Compound & Symmetry & Theory & Remark & Formation energy [eV/atom] \\
\hline
Ta$_2$PtS$_2$Se$_4$ & P3m1 & optB88-vdW & doubtful: it includes the strain energy of another functional's geometry & -0.55 \\